Calculated properties

Task: estimate the r²SCAN result for the (100) surface plane of tetragonal In2Ga3As4Sb [I-4m2, no. 119] (slab thickness = 8.4 Å).
Answer: ⟨dNN⟩ 2.520 Å, film thickness (nucleus to nucleus) 7.402 Å and min. internuclear distance 2.425 Å

Q: What does r²SCAN give for the (100) surface plane of tetragonal MoRh4Pt4 [I4/mmm, no. 139] (slab thickness = 4.1 Å)?
A: The ⟨dNN⟩ is 2.612 Å, the film thickness (nucleus to nucleus) is 2.710 Å and the min. internuclear distance is 2.403 Å.

Q: What does HSE06 give for the (001) surface plane of clinopyroxene NaFeGe2O6 (slab thickness = 10.5 Å) (remark: not the ground state)?
A: The ⟨dNN⟩ is 1.788 Å, the film thickness (nucleus to nucleus) is 10.53 Å and the min. internuclear distance is 1.661 Å.

Q: What does r²SCAN give for the (110) surface plane of tetragonal Rh8Cu [I4/mmm, no. 139] (slab thickness = 5.6 Å)?
A: The ⟨dNN⟩ is 2.598 Å, the film thickness (nucleus to nucleus) is 3.611 Å and the min. internuclear distance is 2.593 Å.

Task: estimate the r²SCAN result for the (100) surface plane of monoclinic MgNi6In5 [C2/m, no. 12] (slab thickness = 6.5 Å).
Answer: ⟨dNN⟩ 2.619 Å, film thickness (nucleus to nucleus) 4.799 Å and min. internuclear distance 2.554 Å

Q: What does PBEsol give for a (0001) film of Au8AgZn6 (about 11 Å thick (on the ordered crystal's own axes), with Ni for the outermost Au)?
A: The ⟨dNN⟩ is 2.464 Å, the thickness t measured between outermost atomic centres is 7.991 Å and the distance from a substituted site to the nearest host atom in the film is 2.358 Å.

Task: estimate the PBEsol result for a (110) slab of Ti5In4 (thickness of about 7 Å, with substitution of the outermost In by Al).
Answer: ⟨dNN⟩ 2.853 Å, thickness t measured between outermost atomic centres 4.766 Å and distance from a substituted site to the nearest host atom in the film 2.891 Å

Q: What does r²SCAN give for the (11-20) surface plane of trigonal Y2Cu2GeSn [P3m1, no. 156] (slab thickness = 4.4 Å)?
A: The ⟨dNN⟩ is 2.631 Å, the film thickness (nucleus to nucleus) is 2.889 Å and the min. internuclear distance is 2.494 Å.

Q: What does r²SCAN give for the (100) surface plane of monoclinic VMo4 [C2/m, no. 12] (slab thickness = 6.3 Å)?
A: The ⟨dNN⟩ is 2.539 Å, the film thickness (nucleus to nucleus) is 4.713 Å and the min. internuclear distance is 2.500 Å.

Task: estimate the PBEsol result for a (11-20) slab of SrAu2AgAl2 (thickness of about 9 Å, with substitution of the outermost Ag by Li).
Answer: ⟨dNN⟩ 2.692 Å, thickness t measured between outermost atomic centres 6.860 Å and distance from a substituted site to the nearest host atom in the film 2.847 Å

Task: estimate the r²SCAN result for the (110) surface of Ca2LaY [P4mm] (7.9 Å film).
Answer: ⟨dNN⟩ 3.581 Å, film thickness (nucleus to nucleus) 5.686 Å and min. internuclear distance 3.340 Å

Task: estimate the r²SCAN result for the (010) surface plane of orthorhombic Mg2Rh3Si [Cmmm, no. 65] (slab thickness = 12.7 Å).
Answer: ⟨dNN⟩ 2.547 Å, film thickness (nucleus to nucleus) 11.02 Å and min. internuclear distance 2.465 Å

Q: What does HSE06 give for the (100) surface plane of tetragonal K2CdGeSe4 [I-42m, no. 121] (slab thickness = 7.9 Å)?
A: The ⟨dNN⟩ is 2.649 Å, the film thickness (nucleus to nucleus) is 6.839 Å and the min. internuclear distance is 2.370 Å.

Task: estimate the r²SCAN result for the (111) surface of TiRh3 [Pm-3m] (8.8 Å film).
Answer: ⟨dNN⟩ 2.559 Å, film thickness (nucleus to nucleus) 6.541 Å and min. internuclear distance 2.552 Å

Task: estimate the r²SCAN result for the (100) surface of NbRuNiAl [I-4m2] (8.0 Å film).
Answer: ⟨dNN⟩ 2.544 Å, film thickness (nucleus to nucleus) 6.266 Å and min. internuclear distance 2.493 Å

Task: estimate the r²SCAN result for the (110) surface of MgScRhZn [F-43m] (6.8 Å film).
Answer: ⟨dNN⟩ 2.690 Å, film thickness (nucleus to nucleus) 4.687 Å and min. internuclear distance 2.549 Å

Q: What does r²SCAN give for the (11-20) surface plane of rhombohedral BaZnAl2 [R-3m, no. 166] (slab thickness = 4.3 Å)?
A: The ⟨dNN⟩ is 2.832 Å, the film thickness (nucleus to nucleus) is 2.492 Å and the min. internuclear distance is 2.553 Å.

Task: estimate the r²SCAN result for the (11-20) surface plane of hexagonal HfZrN2 [P6_3/mmc, no. 194] (slab thickness = 4.8 Å).
Answer: ⟨dNN⟩ 2.128 Å, film thickness (nucleus to nucleus) 3.136 Å and min. internuclear distance 2.075 Å

Task: estimate the r²SCAN result for the (001) surface plane of orthorhombic Au6Ag5In [Immm, no. 71] (slab thickness = 18.2 Å).
Answer: ⟨dNN⟩ 2.877 Å, film thickness (nucleus to nucleus) 16.75 Å and min. internuclear distance 2.822 Å

Task: estimate the r²SCAN result for the (100) surface of LaAu2In2 [I4/mmm] (4.4 Å film).
Answer: ⟨dNN⟩ 2.873 Å, film thickness (nucleus to nucleus) 2.932 Å and min. internuclear distance 2.817 Å

Task: estimate the r²SCAN result for the (110) surface plane of tetragonal Ca3ZrPd4 [P4/mmm, no. 123] (slab thickness = 12.0 Å).
Answer: ⟨dNN⟩ 2.852 Å, film thickness (nucleus to nucleus) 10.26 Å and min. internuclear distance 2.657 Å

Task: estimate the PBEsol result for the (001) surface plane of monoclinic ScAu8Ga2 [C2/m, no. 12] (slab thickness = 13.0 Å).
Answer: ⟨dNN⟩ 2.722 Å, film thickness (nucleus to nucleus) 11.77 Å and min. internuclear distance 2.672 Å

Task: estimate the r²SCAN result for the (11-20) surface of TaNbC2 [R3m] (7.7 Å film).
Answer: ⟨dNN⟩ 2.122 Å, film thickness (nucleus to nucleus) 6.260 Å and min. internuclear distance 2.058 Å

Task: estimate the r²SCAN result for the (11-20) surface plane of rhombohedral BaLa2Co [R-3m, no. 166] (slab thickness = 8.1 Å).
Answer: ⟨dNN⟩ 3.011 Å, film thickness (nucleus to nucleus) 7.343 Å and min. internuclear distance 2.575 Å